Calculated properties

SCAN predicts that In1 O4 Os1 (No. 14) has an average DOS within approximately ±0.4 eV of the Fermi level of 0.275 states/eV per atom, a spin polarization near E_F of 5.22 % and a maximum atom-resolved spin moment of 1.764 Bohr magnetons.
optPBE-vdW gives a neutral Nb monovacancy (site 5 of 5) in Al3 Nb12 Sn1 (No. 47) (32-atom cell, from the pure elements) (remark: doubtful: it includes the strain energy of another functional's geometry) a defect formation energy of 1.99 eV.
r2SCAN predicts that B1 Ir6 Y2 (No. 225) has a ΔH_f of -0.71 eV/atom.
PBEsol predicts that Au substituting for Ru (site 5 of 11) in Rh3 Ru11 (No. 156) (3.03% Au) has an average DOS within approximately ±0.4 eV of the Fermi level of 0.941 states/eV per atom.